rhombohedral Sb2SSeTe (space group R3m), +0.75% biaxial strain in the (0001) plane
functional: PBE+D3(BJ)
volume: 27.0 Å³/atom